We ran r²SCAN+U on a (110)-oriented beta-bismuth iron oxide surface and found that its surface energy per unit area is 0.88 J m⁻². In the lab, SrO (Fm-3m) shows a bulk modulus of 91 GPa (halite, 298 K, isothermal). When rock-salt strontium monoxide is calculated with r2SCAN meta-GGA, the bulk modulus B is 94 GPa. We ran r²SCAN+U+rVV10 on Ba2Cu2O5 (space group Pna2_1) and found that its bulk modulus B is 41 GPa. We ran r²SCAN+rVV10 on α-CoSn3 and found that its mean atomic volume is 20.6 Å³ per atom. We ran TASK on calcium pyrotantalate (space group Cmcm) and found that its theoretical TASK band gap indirectness (E_dir − E_g) is 0.00 eV. When Fe6Ge2Si (space group P-62m) is calculated with r²SCAN+DMFT at 600 K with a fixed double counting, paramagnetic, the energy gap from paramagnetic DMFT is 0.0 eV, the largest equal-time local moment ⟨m_z²⟩^(1/2) from dynamical mean-field theory (DMFT) is 2.26 μB and the largest long-lived local moment along one axis in paramagnetic DMFT is 1.72 μB. When the (100) surface of Co3Ga2Sn2 (space group Immm) is calculated with r2SCAN meta-GGA, the vacuum work function is 4.55 eV. We ran r²SCAN+DMFT at 300 K with a fixed double counting, paramagnetic on Fe13Ga3 (space group Pm-3m) (double counting: fixed, bands: r2scan, kelvin: 300) and found that its energy gap from paramagnetic DMFT is 0.0 eV, its largest long-lived local moment along one axis in paramagnetic DMFT is 2.41 μB and its largest equal-time local moment ⟨m_z²⟩^(1/2) from dynamical mean-field theory (DMFT) is 2.66 μB. We ran r²SCAN+U on LiNi2O4 (space group P4_332) and found that its theoretical E_g (direct) is 1.13 eV. As measured, ZnTe (F-43m) has a formation enthalpy of -117.57 kJ/mol. We ran r²SCAN+rVV10 on zinc telluride (space group P6_422) and found that its enthalpy of formation is -0.39 eV/atom. In the lab, Zn2GeO4 (R-3) shows a band gap of 4.68 eV. We ran HSE06 hybrid DFT on cubic spinel zinc orthogermanate and found that its theoretical band gap is 3.47 eV. When Ba4FeNbO8 (space group Cmmm) is calculated with r²SCAN+U, the mean atomic volume is 15.8 Å³ per atom. We ran r²SCAN+rVV10 on a (20-1)-oriented AsTeBr surface (space group C2/m) and found that its surface energy per unit area is 0.17 J m⁻². We ran r²SCAN+rVV10 on Hg2P2O7·2H2O (space group P-1) and found that its net magnetization is 0.00 μB/atom. When the (0001) surface of IrCu3 (space group R-3m) is calculated with r2SCAN meta-GGA, the vacuum work function is 4.60 eV. As measured, CaMgSiO4 (Pnma) has a shear modulus of 55.2 GPa (monticellite (olivine), single crystal, 298 K, isotropic average). When calcium magnesium orthosilicate olivine is calculated with r2SCAN meta-GGA, the shear elastic modulus is 59 GPa and the Young's modulus is 150 GPa.